- Ca4Si2Se7S (Pm), +0.8% biaxial strain in the (100) plane: DFT-r2SCAN theoretical band gap 2.87 eV
- trigonal Sn2GeSi9 (P3m1), uniaxial strain ε = -1.2% along [0001]: DFT (LDA) theoretical band gap 0.00 eV
- RbRhS2 (R3m): PET-MAD-S 1.6+D3(BJ) (machine-learned potential) formation energy -1.00 eV per atom
- CsBa2TaO5 (Immm), on the lattice of RbBa2TaO5: r²SCAN+D3(BJ)-ATM mean electronic relative permittivity 4.035, long-wavelength refractive index (mean over directions) 2.009
- Ca6SnSe2S6 (Fm-3m): rev-vdW-DF2 bulk modulus 49 GPa
- rhombohedral chromium hexafluoride (CrF6) (R-3), pressurized to 2 GPa: DFT (LDA) volume 10.3 Å³ per atom
- CaScTaAu2 (I-4m2): DFT-r2SCAN (remark: doubtful) resistivity from phonons at 300 K (in the basal plane) 126.6 μΩ cm, resistivity from phonons at 300 K (along c) 139.3 μΩ cm, electron-phonon coupling constant λ 0.344, electrons' mean free path at 300 K 3.983 nm
- NaS (P-1): DFT-PBEsol static dielectric constant 7.0